DFT results

Task: estimate the r²SCAN+rVV10 result for the reaction Ga-O + HCl → Ga-Cl + H-O of one molecule with one Ga-O bond in amorphous Ga2O3 (at one 1.85 Å bond picked as typical, with the attacked Ga bonded to 4 O, and the leaving O to 3 Ga at angles of 113° and 130° to the bond) (remark: a learned potential made the glass; other bonds change too; the molecule falls apart with no barrier; the attacked bond doesn't fully break; includes a lasting rearrangement of the glass).
Answer: ZPE-corrected minus uncorrected reaction energy (both measured from the free gas and the empty glass) 0.17 eV

Q: What does r²SCAN+rVV10 give for the reaction Y-O + HCl → Y-Cl + H-O of one molecule with one Y-O bond in Y2O3 in non-crystalline form (at one 2.22 Å bond picked as typical, with the attacked Y bonded to 6 O, and the leaving O to 4 Y at angles of 104°, 106° and 135° to the bond) (remark: a learned potential made the glass; other bonds change too; the molecule falls apart with no barrier; the attacked bond doesn't fully break; counted from a lower form of the glass)?
A: The ZPE-corrected minus uncorrected reaction energy (both measured from the free gas and the empty glass) is 0.16 eV.